First-principles data

* As₂Se₂S [R3̄m], electrons as charge carriers: r2SCAN+SOC (remark: The undoped crystal's own electrons and holes change the coefficient by 10 μV/K or more up to 10¹⁸ per cm³ at 600 K and up to 10¹⁹ at 900 K, and the second set's often at heavier doping and lower temperature too. Those values hang on the gap, and on giving electrons and holes the same relaxation time. r2SCAN usually makes a gap too narrow. HSE06 gives these bands a gap of 0.80 eV) Seebeck coefficient at 600 K (doping 1e+18 per cm³) -478 μV/K, Seebeck coefficient at 600 K (doping 1e+19 per cm³) -313 μV/K, Seebeck coefficient at 600 K (doping 1e+20 per cm³) -168 μV/K, Seebeck coefficient at 600 K (doping 1e+21 per cm³) -76 μV/K
* MgHfN₂ [R3̄m], electrons as charge carriers: HSE06+SOC Seebeck coefficient at 600 K (doping 1e+18 per cm³) -576 μV/K, Seebeck coefficient at 600 K (doping 1e+19 per cm³) -379 μV/K, Seebeck coefficient at 600 K (doping 1e+20 per cm³) -191 μV/K, Seebeck coefficient at 600 K (doping 1e+21 per cm³) -58 μV/K
* Cu₂ZnSnSe₃S [P1], electrons as charge carriers: HSE06+SOC Seebeck coefficient at 600 K (doping 1e+18 per cm³) -322 μV/K, Seebeck coefficient at 600 K (doping 1e+19 per cm³) -150 μV/K, Seebeck coefficient at 600 K (doping 1e+20 per cm³) -87 μV/K
* TlC₃H₂S [P1̄], p-type transport: HSE06+SOC Seebeck coefficient at 600 K (doping 1e+18 per cm³) 714 μV/K, Seebeck coefficient at 600 K (doping 1e+19 per cm³) 516 μV/K, Seebeck coefficient at 600 K (doping 1e+20 per cm³) 318 μV/K, Seebeck coefficient at 600 K (doping 1e+21 per cm³) 122 μV/K
* WO₃ (tungsten(VI) oxide) [P4̄2₁m], p-type transport: HSE06+SOC Seebeck coefficient at 600 K (doping 1e+18 per cm³) 734 μV/K, Seebeck coefficient at 600 K (doping 1e+19 per cm³) 536 μV/K, Seebeck coefficient at 600 K (doping 1e+20 per cm³) 339 μV/K, Seebeck coefficient at 600 K (doping 1e+21 per cm³) 155 μV/K
* TlC₆OF₅ [P1̄], electrons as charge carriers: HSE06+SOC Seebeck coefficient at 600 K (doping 1e+18 per cm³) -540 μV/K, Seebeck coefficient at 600 K (doping 1e+19 per cm³) -343 μV/K, Seebeck coefficient at 600 K (doping 1e+20 per cm³) -160 μV/K, Seebeck coefficient at 600 K (doping 1e+21 per cm³) -47 μV/K
* Ca₂V₂O₇ (calcium pyrovanadate) [C2/m], p-type transport: r2SCAN+SOC Seebeck coefficient at 600 K (doping 1e+18 per cm³) 819 μV/K, Seebeck coefficient at 600 K (doping 1e+19 per cm³) 621 μV/K, Seebeck coefficient at 600 K (doping 1e+20 per cm³) 423 μV/K, Seebeck coefficient at 600 K (doping 1e+21 per cm³) 228 μV/K
* LaGaF₆ [Fm3̄m], p-type transport: r2SCAN+SOC (remark: The holes are so heavy that they may hop rather than move in bands, which the calculation assumes) Seebeck coefficient at 600 K (doping 1e+18 per cm³) 905 μV/K, Seebeck coefficient at 600 K (doping 1e+19 per cm³) 706 μV/K, Seebeck coefficient at 600 K (doping 1e+20 per cm³) 508 μV/K, Seebeck coefficient at 600 K (doping 1e+21 per cm³) 310 μV/K
* ordered WSe₁.₅S₀.₅ [P6̄m2], p-type transport: HSE06+SOC Seebeck coefficient at 600 K (doping 1e+18 per cm³) 585 μV/K, Seebeck coefficient at 600 K (doping 1e+19 per cm³) 390 μV/K, Seebeck coefficient at 600 K (doping 1e+20 per cm³) 200 μV/K, Seebeck coefficient at 600 K (doping 1e+21 per cm³) 55 μV/K
* Na₄MgSi₂Se₆ [C2], electrons as charge carriers: HSE06+SOC Seebeck coefficient at 600 K (doping 1e+18 per cm³) -662 μV/K, Seebeck coefficient at 600 K (doping 1e+19 per cm³) -464 μV/K, Seebeck coefficient at 600 K (doping 1e+20 per cm³) -270 μV/K, Seebeck coefficient at 600 K (doping 1e+21 per cm³) -96 μV/K
* LaTaO₄ (lanthanum tantalate) [Cmc2₁], p-type transport: r2SCAN+SOC Seebeck coefficient at 600 K (doping 1e+18 per cm³) 808 μV/K, Seebeck coefficient at 600 K (doping 1e+19 per cm³) 610 μV/K, Seebeck coefficient at 600 K (doping 1e+20 per cm³) 412 μV/K, Seebeck coefficient at 600 K (doping 1e+21 per cm³) 214 μV/K
* AgGaSnTe₄ [I4̄], electrons as charge carriers: r2SCAN+SOC (remark: The undoped crystal's own electrons and holes change the coefficient by 10 μV/K or more up to 10¹⁹ per cm³ at 900 K, and the second set's often at heavier doping and lower temperature too. Those values hang on the gap, and on giving electrons and holes the same relaxation time. r2SCAN usually makes a gap too narrow. HSE06 gives these bands a gap of 0.96 eV) Seebeck coefficient at 600 K (doping 1e+18 per cm³) -486 μV/K, Seebeck coefficient at 600 K (doping 1e+19 per cm³) -300 μV/K, Seebeck coefficient at 600 K (doping 1e+20 per cm³) -148 μV/K, Seebeck coefficient at 600 K (doping 1e+21 per cm³) -77 μV/K